In experiments on VC (Fm-3m), the shear modulus is 157 GPa (298 K) and the Young's modulus is 430 GPa (cubic).
Q: What does DFT-PBE give for B1 vanadium(IV) carbide?
A: The density of states within about 0.2 eV of the Fermi level is 0.567 states/eV per atom, the mean Fermi velocity is 4.647 10⁵ m/s, the shear modulus (Hill average) is 212.1 GPa, the Young's modulus (Hill average) is 517.0 GPa, the elastic constant C11 is 643.6 GPa and the elastic constant C12 is 138.2 GPa.

In experiments on unstrained CoFe (Pm-3m), the ordered moment is 2.9 μB (for Fe).
Task: estimate the r2SCAN+rVV10 result for B2 CoFe (Pm-3m) (-1% biaxial strain in the (001) plane).
Answer: density of states within about 0.2 eV of the Fermi level 0.345 states/eV per atom, mean Fermi velocity 6.739 10⁵ m/s, spin polarisation near the Fermi level -22.56 % and largest spin moment on one atom 3.025 μB

Q: What does BLYP give for Heusler Ni₂MnSn (#225)?
A: The density of states within about 0.2 eV of the Fermi level is 0.652 states/eV per atom, the mean Fermi velocity is 4.389 10⁵ m/s, the spin polarisation near the Fermi level is -29.60 % and the largest spin moment on one atom is 3.549 μB.

Task: estimate the DFT (LDA) result for WMoCo6 (P-6m2).
Answer: density of states within about 0.2 eV of the Fermi level 0.927 states/eV per atom, spin polarisation near the Fermi level -1.63 % and largest spin moment on one atom 0.248 μB

Q: What does DFT-PBEsol give for trigonal NbMoN₂ (#164) (-2% strain applied along the [0001] axis)?
A: The density of states within about 0.2 eV of the Fermi level is 0.394 states/eV per atom.

Task: estimate the DFT-PBEsol result for Hf4Al2CN (P-3m1).
Answer: density of states within about 0.2 eV of the Fermi level 0.358 states/eV per atom

Q: What does DFT-PBEsol give for rhombohedral ordered HgS₀.₅Se₀.₅ (#166)?
A: The density of states within about 0.2 eV of the Fermi level is 0.523 states/eV per atom and the mean Fermi velocity is 5.201 10⁵ m/s.

Task: estimate the BLYP result for Fe2CoPd5 (P4/mmm) (-1.5% biaxial strain in the (100) plane).
Answer: density of states within about 0.2 eV of the Fermi level 0.683 states/eV per atom, spin polarisation near the Fermi level -61.43 % and largest spin moment on one atom 3.138 μB